gaseous Ru(CO)4(thf)⁻, doublet, in loosely held pieces, anion of: tetracarbonyl(tetrahydrofuran)ruthenium
functional: ωB97X-D3(BJ)
zero-point energy: 4.096 eV

gaseous Se(NMe2)⁺, singlet, cation of: (dimethylamido)selenium
functional: ωB97X-D3(BJ)
zero-point energy: 2.270 eV

gaseous W(PF3)2⁺, quartet, cation of: bis(trifluorophosphine)tungsten
functional: ωB97X-D3(BJ)
remark: a ground state's spin is unsure
zero-point energy: 0.602 eV

gaseous SeH(NH2)⁺, doublet, cation of: amidohydridoselenium
functional: ωB97X-D3(BJ)
zero-point energy: 0.920 eV
lowest harmonic wavenumber: 368 cm-1
highest harmonic wavenumber: 3667 cm-1

gaseous Zr(allyl)Cl3, name: (allyl)trichlorozirconium
functional: ωB97X-D3(BJ)
zero-point energy: 2.017 eV

gaseous Hf(OEt)4⁺, doublet, cation of: tetraethoxohafnium
functional: ωB97X-D3(BJ)
zero-point energy: 7.596 eV

gaseous Ru(acac)(cod)⁻, singlet, anion of: (acetylacetonato)(1,5-cyclooctadiene)ruthenium
functional: ωB97X-D3(BJ)
zero-point energy: 8.025 eV

gaseous GaMe2(O2CH), name: (formato)dimethylgallium
functional: ωB97X-D3(BJ)
zero-point energy: 2.623 eV